Q: What does r²SCAN give for Zn solute in cubic NiSi2 in Fm-3m (chemical-potential range limited by precipitation of the pure elements or by vacancies forming spontaneously, without other compounds as competing phases) (remark: this method missed its lab check; this route is in doubt)?
A: The equilibrium activation energy of diffusion by Si vacancies, from its most stable site (Ni-rich) is 1.56 eV and the equilibrium activation energy of diffusion by Si vacancies, from its most stable site (Si-rich) is 1.73 eV.

Q: What does optB86b-vdW on r²SCAN geometries give for Pt solute in orthorhombic ZrSi2 in Cmcm (chemical-potential range limited by precipitation of the pure elements or by vacancies forming spontaneously, without other compounds as competing phases) (remark: the same calculation in r2SCAN missed its lab check)?
A: The equilibrium activation energy of diffusion by Si vacancies, from its most stable site (Zr-rich) is 1.98 eV and the equilibrium activation energy of diffusion by Si vacancies, from its most stable site (Si-rich) is 2.98 eV.